Simulation summary

According to r2SCAN meta-GGA, the neutral point defect v(W) (site 1 of 2) in W2Ir5Pt (space group Amm2, orthorhombic) (32-atom cell, chemical potentials of the pure elements) has an energy of formation of 1.65 eV. At the HSE06 hybrid DFT level, a neutral Au vacancy (8-fold site) in Au4In2Sb (space group P21/m) (28-atom cell, from the pure elements) (remark: doubtful: it includes the strain energy of another functional's geometry) shows an energy of formation of 0.48 eV. At the MACE-MPA-0+D3(BJ) (machine-learned potential) level, a neutral S-on-Se antisite (site 3 of 3) in Ga8Se3S5 (space group P3m1) (48-atom cell, from the pure elements) shows an energy of formation of -0.37 eV. At the r2SCAN+D3(BJ)-ATM level, a neutral Sn vacancy in MgSc2SnN4 (space group Pmm2) (32-atom cell, from the pure elements) shows an energy of formation of 6.95 eV. According to MACE-MPA-0 (machine-learned potential), a neutral Cu-on-Mo antisite in MoCu2Al6 (space group P-3m1) (36-atom cell, from the pure elements) has an energy of formation of -1.28 eV. At the r2SCAN+D3(BJ) level, the neutral point defect Cd(i) in Cs2Cd2SPo2 (space group C2/m, monoclinic) (28-atom cell, chemical potentials of the pure elements) shows an energy of formation of 1.51 eV. At the r2SCAN+SOC level, the neutral point defect v(C) (next to 1 Si) in GeSiCSn (space group Pm, monoclinic) (32-atom cell, chemical potentials of the pure elements) (remark: doubtful: it includes the strain energy of another functional's geometry) shows an energy of formation of -0.01 eV. According to r2SCAN+SOC, a neutral Te-on-Se antisite (site 1 of 3) in Nb2Se3Te (space group P-6m2) (36-atom cell, from the pure elements) (remark: doubtful: it includes the strain energy of another functional's geometry) has an energy of formation of 0.78 eV.